{"compound": "Pd2InF8", "space_group": "C2/m", "method": "HSE06", "mean atomic volume [Å3/atom]": 14}
{"compound": "Mg2CdHgZnSe5", "space_group": "Cm", "system": "on the lattice of Mg2CdHgZnS5", "method": "PBEsol", "remark": "without LO-TO splitting", "maximum zone-center phonon frequency (no LO-TO splitting) [1/cm]": 361}
{"compound": "SnGe", "space_group": "P3m1", "system": "at 1.5 GPa", "method": "r2SCAN", "mean atomic volume [Å3/atom]": 28}
{"compound": "BeZn2S2Se", "space_group": "P3m1", "method": "r2SCAN", "D_calc [g/cm^3]": 4.147, "mean NN distance [Å]": 2.242, "a-axis length [Å]": 3.759, "unit-cell parameter c [Å]": 9.257, "mean bond length between the Be site and its 4 nearest neighbours [Å]": 2.214}
{"compound": "CaLa2InS", "space_group": "P4/mmm", "method": "HISS", "mean density of states in a window of roughly ±0.4 eV centred on E_F [states/eV per atom]": 0.427, "highest phonon frequency at q = 0 for the cell used in the calculation [1/cm]": 394.3}
{"compound": "Cs4CuBr3", "space_group": "Cmmm", "method": "r2SCAN", "enthalpy of formation [eV/atom]": -1.4}
{"compound": "In4Pb3GeTe4", "space_group": "Cm", "method": "r2SCAN+rVV10", "mean density of states in a window of roughly ±0.4 eV centred on E_F [states/eV per atom]": 0.109, "highest phonon frequency at q = 0 for the cell used in the calculation [1/cm]": 219.8, "InGeTe–InPbTe mixing energy (R-3m endmembers as reference) [meV per atom]": 1.419}
{"compound": "Ru5Ge", "space_group": "P-3m1", "system": "on the lattice of Fe5Ge", "method": "optPBE-vdW", "mean density of states in a window of roughly ±0.2 eV centred on E_F [states/eV per atom]": 0.955}
{"compound": "CaMgPO4F", "space_group": "C2/c", "system": "+2.25% shear strain between [100] and [010]", "method": "PBEsol", "energy difference ΔE with respect to the unstrained lattice [meV per atom]": 0.261, "σ_shear [GPa]": 0.730}
{"compound": "In4PAs2Sb", "space_group": "R3m", "method": "PET-OMAD-S (machine-learned potential)", "remark": "without LO-TO splitting", "maximum zone-center phonon frequency (no LO-TO splitting) [1/cm]": 303}
{"compound": "WNb2C2Si", "space_group": "P63/mmc", "method": "HSE06", "c33 [GPa]": 343.0, "c44 [GPa]": 176.1, "ν_VRH": 0.316, "polycrystalline longitudinal sound velocity [km s⁻¹]": 6.656, "S-wave velocity of the polycrystalline material [km s⁻¹]": 3.455, "Debye temperature (elastic) [K]": 496.3}
{"compound": "BeAg2TiSe4", "space_group": "I-42m", "method": "WC", "computed lowest direct bandgap [eV]": 0.965}
{"compound": "NaCd2AlSe4", "space_group": "I-4", "system": "at 2 GPa", "method": "MS1", "mean atomic volume [Å3/atom]": 27}
{"compound": "Au5Tl", "space_group": "Cmmm", "method": "HSE06", "remark": "without LO-TO splitting", "maximum zone-center phonon frequency (no LO-TO splitting) [1/cm]": 119}
{"compound": "rock-salt PbSe", "space_group": "Fm-3m", "system": "+1% biaxial strain in the (110) plane, other dimensions held", "experimental value": "unstrained PbSe (Fm-3m): zone-centre TO phonon = 5.4 meV (far-infrared reflection)", "method": "vdW-DF-cx", "remark": "without LO-TO splitting", "maximum zone-center phonon frequency (no LO-TO splitting) [1/cm]": 60}
{"compound": "RbNaTiO3", "space_group": "Cmcm", "method": "LDA", "remark": "doubtful", "directionally averaged hole effective mass (harmonic mean) [mₑ]": 2.154}